DFT results

niobium trialuminide (space group I4/mmm, no. 139), (001) surface plane, D022 structure, 17.1 Å slab, relaxed in the 1×1 cell, cut between atomic planes 2.14 Å apart, with Al outermost on one side and Nb and Al on the other, on the side cut with Nb and Al outermost, for the Nb atom 0.28 Å below the outermost atom | r²SCAN (remark: may depend on the slab's thickness) | outward displacement from the bulk site: -0.07 Å | lateral displacement from the bulk site: 0.00 Å | Bader charge: -0.41 e | shortest Nb-Al distance: 2.724 Å
tantalum trialuminide (space group I4/mmm, no. 139), (110) surface plane, D022 structure, 16.3 Å slab, relaxed in the 1×1 cell, cut between atomic planes 1.36 Å apart, with Al outermost on one side and Ta and Al on the other, on the side cut with Ta and Al outermost, for the Al atom 0.02 Å below the outermost atom | r²SCAN | outward displacement from the bulk site: 0.00 Å | lateral displacement from the bulk site: 0.01 Å | Bader charge: 0.17 e | shortest Al-Al distance: 2.71 Å